Formula & Space group & Case & Method & Remark & Result & expt. \\
\hline
WMoI4 & Cmc21 & (111) surface & r2SCAN meta-GGA & - & surface energy 0.11 J/m2 & - \\
ordered Ba₀.₅Ca₀.₅NbO₃ & R32, No. 155 & - & r2SCAN meta-GGA & - & net moment 0.00 μB/atom & - \\
ReSi₂ & I4/mmm, No. 139 & - & r2SCAN meta-GGA & - & energy of formation -0.14 eV/atom & formation enthalpy -90.4 kJ/mol (tetragonal, 298 K, uncertainty 31.4 kJ/mol) \\
TiW(011) slab & Cmmm, No. 65 & - & r2SCAN meta-GGA & - & work function 3.60 eV & - \\
SrCu9Au4 & I4/mcm & - & r2SCAN meta-GGA & - & phonon-limited resistivity at 300 K along the best direction in r2SCAN 9.10 μΩ cm & - \\
O₄TaTi & Cmmm, No. 65 & - & r2SCAN meta-GGA & - & bulk modulus 214 GPa & - \\
Y4Rh3PtSbTe3 & R3m & temperature: 300 & Boltzmann equation in PET-MAD, on a structure that the potential relaxed and DFT didn't & - & mean lattice thermal conductivity at 300 K by the Boltzmann equation in a learned potential 2.07 W/(m K); lattice thermal conductivity in its best direction at 300 K by the Boltzmann equation in a learned potential 2.36 W/(m K); lattice thermal conductivity in its worst direction at 300 K by the Boltzmann equation in a learned potential 1.93 W/(m K); ratio of the best direction's lattice thermal conductivity to the worst's at 300 K by the Boltzmann equation in a learned potential 1.22; mean lattice thermal conductivity with one isotope of each element at 300 K by the Boltzmann equation in a learned potential 2.08 W/(m K); mean width of the phonons, as a share of their frequency, at 300 K by the Boltzmann equation in a learned potential 1.47 % & - \\
Gd₂O₇Si₂ & C2/m, No. 12 & temperature: 300 & HSE06 hybrid DFT & without scattering by spins & lattice thermal conductivity in its best direction at 300 K by the Boltzmann equation in HSE06 9.19 W/(m K); mean lattice thermal conductivity with one isotope of each element at 300 K by the Boltzmann equation in HSE06 7.20 W/(m K); lattice thermal conductivity along a at 300 K by the Boltzmann equation in HSE06 9.10 W/(m K); lattice thermal conductivity along b at 300 K by the Boltzmann equation in HSE06 5.01 W/(m K); lattice thermal conductivity along c at 300 K by the Boltzmann equation in HSE06 7.27 W/(m K) & - \\
Ge₂MoN₄ & P6₃/mmc, No. 194 & - & Meep, on r2SCAN with the gap of HSE06 & - & wire-grid extinction ratio at 193 nm 31.1 dB; wire-grid transmittance at 193 nm 26 % & - \\
ordered CsBa₀.₂₅Sr₀.₇₅AsO₃ & R3, No. 146 & - & r2SCAN meta-GGA & - & electronic permittivity by r2SCAN 2.89 & - \\
Cs₂FeO₄ & Pnma, No. 62 & - & r2SCAN, contact part & - & contact hyperfine field at Fe 6.9 T & - \\
α-Dy₂S₃ & - & gap: G0W0, wavelength: 589, thickness: 500 & G0W0@r2SCAN & 4f levels left out & calculated band gap by G0W0 to which the spectrum is moved 1.93 eV; calculated band gap by G0W0 1.93 eV & band gap 1.77 eV (orthorhombic) \\
Be₃FeMo₂Ta₆ & P3̄m1, No. 164 & - & r2SCAN meta-GGA & - & bulk modulus 199 GPa & - \\
P₂Sc₃Te & P6₃/mmc, No. 194 & spin-orbit: if heavy & the Boltzmann equation for a metal (r2SCAN, scaled by Ziman's formula, with PBEsol's spin-orbit correction) & - & phonon-limited resistivity at 77 K by Ziman's formula in r2SCAN, with any correction for spin-orbit coupling 1.72 μΩ cm & - \\
As₂O₃ & R3c, No. 161 & - & r2SCAN meta-GGA & - & net moment 0.00 μB/atom & - \\
O₉Sm₂Zr₃ & P1̄, No. 2 & no spin & r2SCAN meta-GGA & - & volume 12.9 Å³/atom & - \\
AlMoTi₄ & Cmmm, No. 65 & - & linear response in r2SCAN & - & electron-phonon coupling λ 0.49 & - \\
chalcopyrite CdSnAs2 & I-42d & - & HSE06+D3 & - & net moment 0.00 μB/atom & - \\
Li7Pb2 & P-3m1 & - & r2SCAN meta-GGA & - & density 4.63 g/cm³; energy above competing phases -7 meV/atom; cohesive energy 2.23 eV/atom; states at Fermi level 0.22 per eV per atom & Li7Pb2 (hexagonal, P321): density 4.59 g/cm³ (X-ray density, X-ray diffraction) \\
GeHgS & Pmn2₁, No. 31 & - & HSE06 hybrid DFT & - & calculated least direct gap 0.33 eV & - \\
Zr2BeBN & P-6m2 & - & r2SCAN meta-GGA & - & volume 12.0 Å³/atom & - \\
GeSe & Cmc2₁, No. 36 & - & r2SCAN+D4 & - & density 5.20 g/cm³; energy above competing phases 25 meV/atom & GeSe (Pnma): density 5.6 g/cm³ \\
GaMgOsTa & F4̄3m, No. 216 & - & r2SCAN meta-GGA & - & net moment 0.00 μB/atom & - \\
SrBeI4 & I41/a & - & r2SCAN+rVV10 & - & lattice thermal conductivity in its best direction at 300 K by the Boltzmann equation in r2SCAN 0.84 W/(m K) & - \\